crystal  symmetry  theory  result
AuZnIn2  Amm2  r2SCAN  In 5p orbital occupancy per atom 2.2; barycentre of the filled part of the In 5p band referenced to the Fermi energy -3.67 eV
BaNpTcO6  P312  r2SCAN  energy above the hull (EAH) 53 meV/atom; cohesive energy 5.99 eV/atom; crystal density 6.37 g/cm³; ΔE_f with SOC -2.723 eV/atom
Y3Pt3Ga8  C2/m  r2SCAN  computed electronic band gap E_g with SOC included 0.00 eV
Y2CoAl  P4/mmm  r2SCAN  interband ε_2 at 3 eV 17; interband ε_2 at 5 eV 7.0